First-principles data

- TiCoAl2 (P4/mmm): HSE06 DOS within ~0.4 eV of EF 0.440 states/eV per atom
- InSiTe₃ (P3̄1m), Mo substituting for In (Mo_In), 1/6 substitution: TASK calculated maximum gap around the Fermi energy 0.881 eV, calculated E_LUMO − E_HOMO 0.881 eV
- BaAu2GaSi (Cmme): HSE12s DOS within ~0.4 eV of EF 0.429 states/eV per atom
- RbTlI₂ (R3̄m), Cd substituting for Tl (Cd_Tl), 1/7 substitution: vdW-DF-cx total magnetization of the cell 1 μB, maximum spin magnetic moment on a single atom 0.491 μB
- Sc₂Zn₂O₅(101̄0) (P3̄m1), 8.3 Å thick film: HISS calculated minimum direct energy gap 4.446 eV
- CsSrF3 (P4/mbm), neutral Cs interstitial, 30-atom cell: PBEsol (remark: doubtful) total magnetization of the cell 0.333 μB, maximum spin magnetic moment on a single atom 0.032 μB
- Mn4Co8GaSi3 (R-3m): r2SCAN DOS within ~0.4 eV of EF 0.384 states/eV per atom, electron spin polarization in an energy window around EF 63.33 %, maximum spin magnetic moment on a single atom 3.094 μB
- Hf8Ga2C3N3 (P-3m1): r2SCAN unit-cell edge length a 3.258 Å, c lattice constant 24.25 Å
- Rh₂In₂Sn(100) (P4/mbm), 7.1 Å thick film: v2-sregTM E_vac − EF 4.53 eV
- Rh₄Cu₂Ag₃ (Immm): PET-OMAD-S (machine-learned potential) G_Hill 56.46 GPa, Young's modulus (Voigt–Reuss–Hill average) 153.2 GPa, maximum phonon frequency at Γ (simulation cell) 216.0 cm⁻¹, mixing enthalpy with respect to I4/mmm Rh₄Cu₅ and I4/mmm Rh₄Ag₅ 36.12 meV atom⁻¹, Voigt-Reuss-Hill Poisson ratio ν_VRH 0.357, longitudinal sound velocity vl (polycrystalline) 4.741 km s⁻¹
- SrPdAuSn2 (P4/nmm): r2SCAN DOS within ~0.2 eV of EF 0.398 states/eV per atom
- MgCdSSe(100) (Pmn2₁), 4.2 Å thick film: LDA VBM depth below vacuum 6.36 eV
- PbHfO₃(110) (C2/m), 3.7 Å thick film: PBEsol surface formation energy 0.47 J/m²
- Ga₂Se₅ (C2/m): HSE12s CBM effective mass 0.25 mₑ
- CsKAgSb (Ama2), neutral Ag-on-K antisite defect (Ag_K), simulation box of 32 atoms: DD-r2SCANH calculated maximum gap around the Fermi energy 2.035 eV, calculated E_LUMO − E_HOMO 2.035 eV
- Ti₃Zn₂O (P4₁32): r2SCAN unit-cell edge length a 6.800 Å
- VW₂Cr₃(110) (P4/mmm), 4.2 Å thick film: MACE-MPA-0 (machine-learned potential) surface formation energy 2.72 J/m²
- RbSbTe₂ (R3m), neutral interstitial F (Fᵢ), 28-atom host supercell, chemical potentials taken from the elemental phases: SevenNet-l3i5 (machine-learned potential) E_form -3.18 eV
- LaY2In3 (P4/mmm), Hg substituting for In (14-fold site), 1 in 12: BEEF-vdW (remark: doubtful: it includes the strain energy of another functional's geometry) substitution energy 0.18 eV
- Mg₃Y₃CuZn₂ (P6̄2m): r2SCAN+SOC (remark: doubtful: it includes the strain energy of another functional's geometry) ΔHf -0.30 eV/atom
- CaLaNi₄Ge₂ (P6̄m2), neutral La self-interstitial (Laᵢ), 32-atom host supercell, chemical potentials taken from the elemental phases: r2SCAN E_form 1.72 eV
- SrAg₂GeS₃Se (P1), Te substituting for S (Te_S) (site 3 of 3), 1/12 substitution: HSE06 (remark: doubtful: it includes the strain energy of another functional's geometry) substitution energy 0.80 eV
- KAgCl₃ (C2/c), neutral Cl vacancy defect (Vac_Cl) (2-fold site), simulation box of 30 atoms: r2SCAN mean outward NN displacement Δr around the defect -0.046 Å, largest displacement of a host atom 0.357 Å
- Mn3Ga2Al (P2/m): r2SCAN DOS within ~0.4 eV of EF 0.491 states/eV per atom, electron spin polarization in an energy window around EF -27.78 %, maximum spin magnetic moment on a single atom 2.993 μB
- Sc₃Se₂S₂(001) (C2/m), 6.4 Å thick film: LDA E_vac − EF 4.56 eV
- InGa₂AlS₆(001) (C2/c), 6.2 Å thick film: HSE06 VBM depth below vacuum 7.04 eV
- Mg₂IrZn₂ (C2/c): LDA (VWN) DOS within ~0.4 eV of EF 0.345 states/eV per atom
- orthorhombic ZnSiN₂ (Pna2₁), Co substituting for Zn (Co_Zn), 1/8 substitution: PBEsol substitution energy 1.86 eV
- CdGeBr₄ (C2/m), two-dimensional structure, N = 2 layers: LDA calculated VBM–CBM gap 2.34 eV
- UCdO₄(010) (Cmmm), 14.1 Å thick film: r2SCAN calculated VBM–CBM gap 2.15 eV
- chalcopyrite-type ZnSnSb₂, P substituting for Zn (P_Zn), 1/8 substitution: r2SCAN (remark: doubtful: the k-mesh, or the interpolation on it, may be too coarse) unit-cell edge length a 6.460 Å, c lattice constant 12.25 Å, volume change per atom 0.955 %
- Sr₃As₂ (Immm): r2SCAN+rVV10 atomic volume 39.8 A^3/atom